First-principles data

crystal & space group & case & theory & remark & result \\
\hline
monoclinic SrCa₂Cu₉ & C2/m & - & PET-MAD-S 1.6 (machine-learned potential) & - & volume 16.2 Å³/atom \\
tetragonal Ba₁₅ZrCa₈Au₈ & I4mm & - & PBEsol & - & density of states within about 0.4 eV of the Fermi level 1.031 states/eV per atom \\
hexagonal Ru₇B₃ & P6₃mc & P_B, doped with 16.7% phosphorus & r2SCAN & - & density of states within about 0.4 eV of the Fermi level 0.866 states/eV per atom \\
tetragonal Sr₂Cu₄AsSb₃ & P-4m2 & Vac_Cu (q = 0) (site 3 of 3), 30 atoms/cell & PBEsol & - & density of states within about 0.4 eV of the Fermi level 0.329 states/eV per atom \\
SrCaU2O8 & P2/m & - & HISS+SOC & doubtful: it includes the strain energy of another functional's geometry & energy of mixing from SrUO4 and CaUO4 in the R-3m structure 7.071 meV/atom \\
monoclinic NaAsS₂ (100) surface & C2/c & slab thickness = 13.2 Å & HSE06 & - & ionization potential 5.46 eV \\
cubic NbMnRuIr (110) surface & F-43m & slab thickness = 4.4 Å & vdW-DF & - & density of states within about 0.2 eV of the Fermi level 0.997 states/eV per atom; spin polarisation near the Fermi level 16.26 %; largest spin moment on one atom 3.620 μB \\
monoclinic Pd₂PtAu₇Ag & Cm & - & r2SCAN & - & density 17.03 g/cm³; mean distance to the nearest neighbour 2.834 Å; lattice constant a 14.62 Å; lattice constant b 4.079 Å; lattice constant c 6.419 Å; β of the conventional cell 105.2 ° \\
RhCu4Al5 & P4/m & (110) surface, 18.6 Å film & vdW-DF-C09 & doubtful: it includes the strain energy of another functional's geometry & surface energy 2.04 J/m2 \\
rhombohedral Be₁₇Zr₂ & R-3m & Ti_Zr, 1 of 4 replaced & PET-MAD-S 1.6 (machine-learned potential) & - & substitution energy 0.51 eV \\
Rb2Te5 & C2/m & (110) surface, 20.2 Å film & HSE06 & - & calculated band gap 1.28 eV \\
monoclinic Ti₃Ta₂Nb₂N₇ & Cm & Vac_N (q = 0) (next to 3 Nb, 2 Ta and 1 Ti), 42 atoms/cell & HSE06 & - & density of states within about 0.4 eV of the Fermi level 0.354 states/eV per atom \\